a-In–Ga–Zn–O with cation ratio In:Ga:Zn = 2:1:3, O atom (bonded to 3 In and 1 Ga; 3.24 Å from the defect) at interstitial H (charge +1; as a hydroxyl; nearest metals Zn at 2.6 Å, Ga at 2.8 Å, In at 2.8 Å, In at 2.8 Å and Ga at 2.9 Å); LAK on r2SCAN geometries (remark: such values missed their lab check; a learned potential made the glass; includes a lasting rearrangement of the glass); oxygen-17 quadrupolar coupling C_Q: 2.90 MHz
In2O3 with an amorphous structure, O atom (bonded to 3 In at 2.05 to 2.09 Å), defect-free, melt-quenched sample 6; r2SCAN (remark: such values missed their lab check; a learned potential made the glass); oxygen-17 quadrupolar coupling C_Q: 4.57 MHz; EFG asymmetry parameter η: 0.70
a-In–Ga–Zn–O with cation ratio In:Ga:Zn = 1:3:6, O atom (bonded to 1 Ga and 2 Zn; 3.88 Å from the defect) at interstitial H (charge -1; as H on metal; nearest metals Zn at 1.6 Å, Zn at 1.8 Å, Ga at 2.5 Å, Zn at 3.1 Å and In at 3.2 Å); HSE06 on r2SCAN geometries (remark: such values missed their lab check; a learned potential made the glass; usually not the lowest form at this charge); oxygen-17 quadrupolar coupling C_Q: -4.70 MHz
a-In–Ga–Zn–O with cation ratio In:Ga:Zn = 3:1:2, O atom (bonded to 3 In and 1 Zn; 3.29 Å from the defect) at two interstitial H from a split H2 (charge 0; as one H on metal and a hydroxyl; the metals nearest to either H are Zn at 1.6 Å, Zn at 1.9 Å, Ga at 2.3 Å, Zn at 2.5 Å and In at 2.7 Å); r2SCAN (remark: such values missed their lab check; a learned potential made the glass; includes a lasting rearrangement of the glass); oxygen-17 quadrupolar coupling C_Q: -1.40 MHz; EFG asymmetry parameter η: 0.63